Calculated properties

- amorphous In-Zn-O with In:Zn = 2:1, Zn atom (neighbours O at 2.03, 2.07, 2.19 and 2.21 Å; H at 1.65 Å; nearest metal Zn at 3.07 Å; 1.65 Å from the defect) at two interstitial H from a split H2 (charge 0; as one H on metal and a hydroxyl; the metals nearest to either H are Zn at 1.6 Å, Zn at 2.4 Å, In at 2.5 Å, Zn at 2.6 Å and In at 2.7 Å): HSE06 ΔSCF on r2SCAN geometries (remark: not checked against measurements; a learned potential made the glass) Zn 2p binding energy relative to the average for zinc in the defect-free film 0.02 eV
- reaction AlH2(MeCp)* → AlH(MeCp)* + H* on Al-terminated D023-ZrAl3(110): rev-vdW-DF2 d(Al–H) at the transition state for the bond being cleaved 3.20 angstrom, modulus of the imaginary harmonic frequency of the transition structure on a rigid slab 369 cm^-1, net Bader charge on the adsorbate in the activated complex -1.42 e, ZPE difference between transition state and initial state -0.07 eV
- SiO2 on 3C-SiC(001), mean line of the regular O atoms inside the amorphous SiO2 in a stack: HSE06 ΔSCF (remark: one small model of the interface) core-level O 1s binding energy (from the valence band maximum of 3C-SiC, calibrated to one measured line) 530.69 eV
- amorphous Ga-Zn-O with Ga:Zn = 5:1, Ga atom (bonded to 4 O; 2.80 Å from the defect) at interstitial H (charge +1; as a hydroxyl; nearest metals Ga at 2.4 Å, Ga at 2.4 Å, Ga at 2.8 Å, Zn at 2.9 Å and Ga at 3.0 Å): LAK on r2SCAN geometries (remark: such values missed their lab check; a learned potential made the glass) gallium-71 quadrupolar coupling C_Q -17.8 MHz
- SnGeSSe monolayer of the SnS structure type whose top side carries Ge and Se and whose bottom side carries Sn and S, after relaxation of an initially polar structure: PBEsol (remark: not checked against measurements) unit-cell length along the armchair direction 4.115 angstrom, lattice constant along the zigzag (ZZ) axis 3.996 angstrom, thickness measured from the bottom atomic plane to the top atomic plane 2.67 angstrom, polar cation displacement along the armchair direction 0.227 angstrom, in-plane electric polarisation (P_2D) 235 pC/m, step in the planar-averaged electrostatic potential, upper vacuum minus lower -0.441 V
- I-adsorbed Si(111) (θ = 2.6 I/nm², clean starting surface: 2×2 with adatoms and rest atoms), removal of one surface atom as SiI(g), simulation cell with a 1.53 nm² cross-section parallel to the surface: RPBE//r2SCAN+rVV10 (remark: not checked against measurements; a rebuilt layer, which a real surface needn't reach; an upper bound) removal energy of the most easily removed site found, with surface species providing any ligands 4.15 eV
- cubic ZnCu [Pm-3m], tensile axis ∥ [100], all other σ_ij = 0: PBEsol (remark: not checked against measurements; so low a stress is rough, and there may be a later peak) engineering strain at the peak of the tensile stress–strain curve 3.8 %
- α-cristobalite SiO2(101) with 2.4 OSiMe3 and 2.4 OH per nm², C atom (in C2H2; bonded to H and C, and to C of the surface) of reacted C2H2 (turned into C3H5 (with CH3 from the slab, on Si)), coverage 0.61 per nm²: r2SCAN on r2SCAN+rVV10 geometries (remark: one of several forms of this termination; other products may be lower) ground-state q_Bader(C) -0.18 e, Q_Bader of C (final state, incl. core-hole charge) -1.19 e, increase in the adsorbate's Bader electron population with the core hole (an overestimate of the charge transfer) 0.72
- TiSi2O6 (amorphous), one Ne atom, lowest-energy interstitial site of one cell, centre 3.03 Å from the nearest pristine host atom, shortest contact with the host Ne···O 3.03 Å: r2SCAN on r2SCAN+rVV10 geometries (remark: not checked against measurements; a learned potential made the glass) E_sol (vs. free gas, < 0 if bound) -0.07 eV
- cubic diamond (carbon), complex formed by an oxygen substitutional and a magnesium substitutional (OC–MgC), charge 0, C1 but nearly Cs symmetry, atom: the defect's O, with 2 C and 1 Mg as neighbours: r²SCAN (remark: the ground state's spin is unsure; a nearby empty level may soften the modes too much) on-site force constant along the stiffest axis (all other atoms fixed) 49.0 eV/Å², middle eigenvalue of the on-site force-constant matrix with all other atoms held fixed 37.5 eV/Å², self-force constant along the softest principal axis with the rest of the lattice frozen 18.8 eV/Å²
- hexagonal cobalt [P63/mmc], S_i migration, ferromagnetic state, along the fastest diffusion direction, which lies in the (001) plane, at 1 bar H2S and 1 bar H2, dilute-solution approximation, ignoring compound formation: PBEsol + harmonic transition-state theory on rescaled RPBE geometries and vibrations (remark: not checked against measurements) log₁₀ of the permeability Φ (atoms m⁻¹ s⁻¹) at 100 °C -20.2, log₁₀ of the permeability Φ (atoms m⁻¹ s⁻¹) at 400 °C -2.0, log₁₀ of the permeability Φ (atoms m⁻¹ s⁻¹) at 800 °C 6.5
- gas-phase dissociative electron attachment e⁻ + TeH(NHtBu) → Te(NHtBu) + H⁻: r2SCAN-D4//ωB97X-D3(BJ) (remark: not checked against measurements) 0 K thermochemical limit for the reaction 1.77 eV
- initially bare monoclinic HfO2(-111), after adding 5.3 HF per nm², one impact of a neutral 25 eV Ar atom, projectile launched perpendicular to the surface, aimed to miss hydrogen 0.8 Å deep by 1.68 Å and oxygen 1.7 Å deep by 1.51 Å, 0 K substrate, depths taken from the highest host atom, negative above it: r2SCAN molecular dynamics (remark: the total energy wasn't well conserved; one trajectory, not a mean) projectile KE after 40.2 fs 8.62 eV, projectile KE after 49.2 fs 10.20 eV, projectile KE after 58.2 fs 10.40 eV, projectile KE after 67.2 fs 10.47 eV, projectile KE after 85.2 fs 10.51 eV, projectile KE after 94.2 fs 10.51 eV
- N substituting for O near the a-Al2O3/a-InGaZnO4 interface, within non-crystalline InGaZnO4, 6.6 Å from interface no. 2: TASK (remark: one site in one model; a metastable level in HSE06; includes a wider rearrangement of the stack; an unsure charge correction; the same calculation in HSE06 missed its lab check) Fermi level above the amorphous InGaZnO4 VBM at which charge states +5 and +4 have equal formation energy 1.26 eV, Fermi level above the amorphous InGaZnO4 VBM at which charge states +4 and +3 have equal formation energy 1.43 eV
- layered hexagonal (held flat) ZnO with Ca on 8.33% of the cation sites, clamped to the wurtzite phase's (0001) plane at -1% biaxial strain, one quasi-random Zn44Ca4O48 cell: PBEsol (remark: not checked against measurements) lattice parameter a 3.240 angstrom, cell length c 5.143 angstrom
- bare AlN(10-10), reaction GeH4(g) → GeH3* + H* (dissociative adsorption; GeH3 goes to the N atom and H to the Al atom) at two bonded surface atoms (bare Al and bare N), cell cross-section 1.23 nm² parallel to the surface: HSE06-D3(BJ)//r2SCAN+rVV10 (remark: not checked against measurements) ΔE_ads before reaction (negative if bound) -0.68 eV, reaction energy ΔE, separated reactants → product -2.25 eV, reaction energy for the lowest-energy site found, from separated reactants to product -2.53 eV
- gas-phase ion-pair formation e⁻ + Sc(NH2)(OEt)2 → Sc(OEt)2⁺ + NH2⁻ + e⁻: PBE0-D3(BJ)//ωB97X-D3(BJ) (remark: not checked against measurements) 0 K thermochemical limit for the reaction 9.16 eV
- gas-phase adduct of MoOCl3 with HCOOH preceding protonolysis to MoO(HCOO)Cl2 and HCl, multiplicity = 2: ωB97X-D3(BJ) relative entropy at 298 K and 1 bar (vs. separated reactants) -176.3 J/(mol K), q_Hirshfeld (first reactant fragment) -0.16 e, net unpaired spin population on the atoms from the first reactant 0.98
- gas-phase dissociation Co(vtms)(CO)2(NO) → Co(CO)2(NO) + SiMe3(vinyl), vtms: vinyltrimethylsilane: PBE0-D3(BJ)//ωB97X-D3(BJ) (remark: not checked against measurements) energy required to break the bond at T = 0 K 1.15 eV
- Si(001)/SiO2 interface, Si dangling bond (backed by three Si, a centre of the Pb family) near the interface, 0.9 Å into the Si from interface 1, total charge 0, reaction: Si-Cl + H2O → Si-OH + HCl: r²SCAN (remark: one path at one site in one model; the products have a lower arrangement; not checked against measurements) energy of the final state with respect to the neutral passivated site alone and a free H2O molecule 1.34 eV
- splitting of adsorbed SiI2 into adsorbed SiI and one iodine adatom on the silicon-terminated (10-11) plane of hexagonal MoSi2: optB88-vdW//rev-vdW-DF2 (remark: the same calculation in rev-vdW-DF2 missed its lab check) E_TS relative to the gas-phase reactant -2.47 eV
- cubic triniobium aluminide [Pm-3n], suspended (110)-oriented film, 0.64 nm in thickness,, atomic layers: 7, termination: Nb on Al (both surfaces), as-cut outer layer spacing: 0.92 Å: r²SCAN (remark: this method missed its lab check on elements' work functions) Φ 3.47 eV
- hexagonal boron nitride, complex formed by the boron vacancy and a nitrogen antisite on the boron site (VB–NB), at the measured lattice, charge 0, spin 1/2, about Cs symmetry, nucleus: B with 3 N at 1.39 to 1.47 Å, 1.39 Å from the atom with the most spin: HSE06 (remark: in a test radical the isotropic part was over 25% off the all-electron value) smallest-magnitude principal value of the ¹¹B hyperfine tensor -2.07 MHz, ¹¹B principal hyperfine component A_2 (intermediate in magnitude) -11.3 MHz, largest-magnitude principal value of the ¹¹B hyperfine tensor -15.2 MHz, core spin-polarisation contribution to the ¹¹B Fermi contact term 1.77 MHz
- atomic I adsorbed on Si-terminated IrSi(011) (axes b < a < c) precovered with 8.9 Cl per nm², 1.57 nm² cell: rev-vdW-DF2 shortest adsorbate-to-substrate I–Ir bond distance 2.70 angstrom
- the product complex of the gas-phase ligand exchange Ni(tmeda)Cl2 + Al(CH3)3 → Ni(tmeda)(CH3)Cl + Al(CH3)2Cl, triplet; tmeda: tetramethylethylenediamine: ωB97X-V Ni–Cl separation for the bond that undergoes scission in the reaction 2.49 angstrom, Mayer bond order of the reaction's scissile Ni–Cl bond 0.34, Al–C separation for the bond that undergoes scission in the reaction 4.07 angstrom, Mayer bond order of the reaction's scissile Al–C bond 0.00, r(Ni–C) for the bond made in the reaction 2.00 angstrom, MBO(Ni–C) for the bond formed during the reaction 0.92
- β-Si3N4(0001) with 6.0 × 10¹⁴ F/cm² and 6.0 × 10¹⁴ NH/cm², etch step (*N)2(*NH)SiF + H2O(g) → (*N)(*NH)SiF(OH) + *NH (H2O breaking the Si-N back bond (to *N)), computational cell spanning 1.50 nm² in the surface plane: transition-state theory on r2SCAN+rVV10 (remark: this method missed its lab check on barriers) log10 of the elementary-step rate per free surface site in s⁻¹ from the gas at p = 1 Torr and T = 25 °C -20.0, log10 of the elementary-step rate per free surface site in s⁻¹ from the gas at p = 1 Torr and T = 250 °C -10.8, log10 of the elementary-step rate per free surface site in s⁻¹ from the gas at p = 1 Torr and T = 600 °C -5.8, base-10 logarithm of the first-order rate constant in s⁻¹ for reaction of the adsorbed reactant at 25 °C -17.4, base-10 logarithm of the first-order rate constant in s⁻¹ for reaction of the adsorbed reactant at 250 °C -5.5, base-10 logarithm of the first-order rate constant in s⁻¹ for reaction of the adsorbed reactant at 600 °C 0.8
- bare Nb(110), reaction N2H4 → NHNH2* + H* (dissociative adsorption), 1.23 nm² cell: rev-vdW-DF2//r2SCAN+rVV10 (remark: r2SCAN+rVV10 missed its lab check on barriers) E_a (relative to the adsorbed state) 0.40 eV, E_TS relative to separated reactants -1.14 eV, reverse activation barrier E_a(rev) 1.59 eV
- 4H-SiC [P63mc], Mg on Si's site next to P on Si's site, 4H polytype, charge 0, spin 1/2, on the quasi-cubic site of Si and the quasi-cubic site of Si, about C1 symmetry, nucleus: Si with 4 C at 1.87 to 1.89 Å, 1.87 Å from the atom with the most spin: PBEsol on HSE06 geometries (remark: the isotropic part lacks core polarization) isotropic part of the ²⁹Si hyperfine tensor 15.8 MHz, silicon-29 dipolar hyperfine coupling constant (A∥ − A_iso)/2 0.08 MHz
- monoclinic zirconium dioxide, complex formed by hafnium replacing zirconium and chlorine replacing oxygen (HfZr–ClO), charge 0, spin 1/2, on the O site with 3 Zr at a mean 2.09 Å, about C1 symmetry, nucleus: Hf with 6 O at 2.03 to 2.34 Å and 1 Cl at 2.42 Å, part of the defect, 4.63 Å from the atom with the most spin: DD-PBE0 on HSE06 geometries spin-up minus spin-down electron count in the atom's Voronoi cell 0.001 electrons
- gaseous GaI2, name: gallium diiodide: G0W0@ωB97X-D3(BJ)//ωB97X-D3(BJ) (remark: not checked against measurements) binding energy of occupied level 7 counted down from the HOMO, degenerate levels counted once 11.5 eV, binding energy of occupied level 8 counted down from the HOMO, degenerate levels counted once 13.7 eV, binding energy of occupied level 9 counted down from the HOMO, degenerate levels counted once 14.4 eV, binding energy of occupied level 10 counted down from the HOMO, degenerate levels counted once 21.1 eV, binding energy of occupied level 11 counted down from the HOMO, degenerate levels counted once 21.5 eV, binding energy of occupied level 12 counted down from the HOMO, degenerate levels counted once 27.3 eV
- tetragonal (P42/nmc) Hf0.5Zr0.5O2 with Ge on 3.12% of the cation sites and Ce on 3.12% of the cation sites, stress-free, one quasi-random Hf15Zr15GeCeO64 cell: r2SCAN+rVV10 mass density 8.203 g/cm3, effective polar phonon frequency 195 cm^-1
- Ta3N5 (amorphous), reaction Ta-N + NH3 → Ta-NH2 + H-N of one molecule with one Ta-N bond, for a single typical 2.08 Å bond, target Ta 6-fold coordinated by N, leaving N 4-fold by Ta at 99°, 103° and 110° to the bond: rev-vdW-DF2 on r2SCAN+rVV10 geometries (remark: the same calculation in r2SCAN+rVV10 missed its lab check on reaction energies; a learned potential made the glass; other bonds change too; the search is unsure in glasses with a metal; the molecule splits at another bond first; the attacked bond doesn't fully break; the search may have missed a lower form) ΔE_r with respect to the isolated gas molecule and the empty glass host (exothermic if < 0) 1.54 eV